DFT results

According to DFT-LDA, Zn3CdHg2O6 (Cm) (remark: doubtful: it includes the strain energy of another functional's geometry) has an excess enthalpy over a mechanical mixture of R-3m Cd<sub>2</sub>HgO<sub>3</sub> and R-3m Zn<sub>2</sub>HgO<sub>3</sub> of 20.85 meV per atom. At the DFT (PBEsol) level, ZnCdHgO3 (C2/m) (remark: doubtful: the cell and its end members may not have kept one structure) shows an excess enthalpy over a mechanical mixture of R-3m Cd<sub>2</sub>HgO<sub>3</sub> and R-3m Zn<sub>2</sub>HgO<sub>3</sub> of 32.89 meV per atom. According to DFT-LDA, ZnCd3Hg2O6 (Cm) (remark: doubtful: it includes the strain energy of another functional's geometry) has an excess enthalpy over a mechanical mixture of R-3m Cd<sub>2</sub>HgO<sub>3</sub> and R-3m Zn<sub>2</sub>HgO<sub>3</sub> of 19.56 meV per atom.